1T-hafnium ditelluride (P-3m1, No. 164); r2SCAN+rVV10; formation energy -0.98 eV per atom